perovskite PbTiO3, (111) film at 0% biaxial strain, space group Cm, pseudocubic axes a ≤ b ≤ c, single domain at 0 K and fixed strain / r2SCAN+rVV10 with PBEsol's Born charges and ε∞ (remark: this method missed its lab check; the cell is polar, so this may be a frozen ferroelectric's response) / lowest principal value of the static dielectric constant κ 30.7 / middle eigenvalue of the static dielectric tensor 282 / highest principal value of the static permittivity tensor 423
perovskite cell of 8 SrTiO3 units with 4 of its strontium atoms replaced by barium, one quasi-random cell, (110) film clamped to the lattice of SrRuO3, space group Cc, pseudocubic axes a ≤ b, single domain at 0 K and fixed strain / PBEsol (remark: the same calculation in r2SCAN+rVV10 missed its lab check; functionals disagree over twofold along one direction; functionals give different space groups; for one orientation of the dopants; the cell is polar, so this may be a frozen ferroelectric's response; omits the quantum motion that keeps real SrTiO3 non-polar) / lowest principal value of the static dielectric constant κ 69.1 / middle eigenvalue of the static dielectric tensor 96.9 / highest principal value of the static permittivity tensor 540
perovskite cell of 8 SrTiO3 units with 2 of its strontium atoms replaced by lead, SQS (one configuration), zero-stress relaxation, SG Pm, pseudocubic a ≤ b ≤ c, single domain at 0 K, constant strain (clamped) / r2SCAN+rVV10 with PBEsol's Born charges and ε∞ (remark: this method missed its lab check; a very soft mode makes the permittivity uncertain along one axis; the cell is polar, so this may be a frozen ferroelectric's response; omits the quantum motion that keeps real SrTiO3 non-polar) / lowest principal value of the static dielectric constant κ 80.4 / middle eigenvalue of the static dielectric tensor 288 / highest principal value of the static permittivity tensor 1340
(001)-stacked superlattice of perovskite-structured BaTiO3 and BaSnO3, 3 and 1 cation planes in turn, stress-free, space group Amm2, pseudocubic axes a ≤ b, single domain at 0 K and fixed strain / LDA (remark: the same calculation in r2SCAN+rVV10 missed its lab check; the cell is polar, so this may be a frozen ferroelectric's response; its symmetry isn't settled) / lowest principal value of the static dielectric constant κ 28.9 / middle eigenvalue of the static dielectric tensor 43.6 / highest principal value of the static permittivity tensor 51.3
Nd/F co-substituted anatase TiO2 with 1 Nd on the Ti sublattice and 1 F on the O sublattice per 16 f.u., lowest in energy of the arrangements tried, relaxed to σij = 0, P1 space group, ideal anatase frame with a ≤ b, one domain, fixed-strain response at 0 K / LDA (remark: the same calculation in r2SCAN+rVV10 missed its lab check; the cell is polar, so this may be a frozen ferroelectric's response) / lowest principal value of the static dielectric constant κ 26.0 / middle eigenvalue of the static dielectric tensor 42.0 / highest principal value of the static permittivity tensor 71.5
anatase-structured TiO2–ZrO2 ordered as a (100) superlattice, 2 and 2 cation planes in turn, stress-free, space group P2/c, the ideal anatase cell's axes, single domain at 0 K and fixed strain / r2SCAN+rVV10 with PBEsol's Born charges and ε∞ (remark: this method missed its lab check) / lowest principal value of the static dielectric constant κ 21.3 / middle eigenvalue of the static dielectric tensor 27.3 / highest principal value of the static permittivity tensor 61.3